Computed values

We ran PBEsol on Ti4TaCo3 (P4/mmm, #123) and found that its B_0 is 185 GPa. When Zr3Pt (Pm-3n, #223) is calculated with SevenNet-0 (machine-learned potential), the B_0 is 122 GPa. We ran r2SCAN on CuAu-ordered CuGaS2 (P-4m2) and found that its B_0 is 87 GPa. Measurements on CuGaS2 (chalcopyrite, I-42d) find a bulk modulus of 97 GPa. We ran BLYP on Rb4KAgTe2H2 (I4/mmm, #139) and found that its B_0 is 13 GPa. When PtRh3 (Cmmm, #65) is calculated with r2SCAN, the B_0 is 280 GPa. When Zr6Ga2P (P-62m, #189) is calculated with PBEsol, the B_0 is 127 GPa. We ran r2SCAN on Mn3FeNi2Al6 (Cmmm, #65) (remark: doubtful) and found that its B_0 is 111 GPa. When TlCu2Bi (Pmmn, #59) is calculated with PET-OMat-S (machine-learned potential), the B_0 is 58 GPa. When YPdMgGe2 (I-4m2, #119) is calculated with HSE06, the B_0 is 95 GPa. When InGa6As7 (I-4m2, #119) is calculated with GFN1-xTB (tight binding), the B_0 is 58 GPa. When Y2RhGa3 (Cm, #8) is calculated with PBEsol, the B_0 is 96 GPa. When LaRuRhAs2 (I-4m2, #119) is calculated with PBEsol, the B_0 is 113 GPa. When Pb4Se2STe (Cmmm, #65) is calculated with GFN1-xTB (tight binding), the B_0 is 102 GPa. We ran PBEsol on RbK2TeH (P4/mmm, #123) and found that its B_0 is 16 GPa. We ran PET-OMAD-S (machine-learned potential) on CaZrP2 (R-3m) and found that its B_0 is 83 GPa. When AlAu2Cu9 (P-3m1, #164) is calculated with MACE-MPA-0 (machine-learned potential), the B_0 is 133 GPa. When Ti3Co2Ga3 (P-62m, #189) is calculated with MACE-MPA-0 (machine-learned potential), the B_0 is 144 GPa. We ran PBEsol on Al4PAs3 (P-4m2) and found that its B_0 is 76 GPa. When ZrTiN (Cmmm, #65) is calculated with HSE06, the B_0 is 206 GPa. We ran PET-OMAD-S (machine-learned potential) on Ca2MgIn3Zn4 (C222, #21) and found that its B_0 is 51 GPa. When Ti4CuGaC2 (P-6m2, #187) is calculated with SevenNet-0 (machine-learned potential) (remark: doubtful: the cell is unstable against strain in DFT), the B_0 is 131 GPa. When NaLi2BiCl6 (R3, #146) is calculated with PBEsol, the B_0 is 23 GPa. When Pd5Pb7 (I4mm, #107) is calculated with SevenNet-l3i5 (machine-learned potential), the B_0 is 74 GPa. When TlInBr3 (R3, #146) is calculated with PBEsol, the B_0 is 17 GPa.